{"formula": "monoclinic KO3Cl (010)", "case": "5.6 Å film", "xc": "r²SCAN", "ionization energy [eV]": 7.20}